First-principles data

At the DFT (PBEsol) level, TaVGe2Si2 (space group Amm2) shows a bulk modulus B0 of 169 GPa.
At the DFT (r2SCAN) level, RbLiTeCl6 (space group P312) shows a formation energy from the elements of -1.4 eV/atom.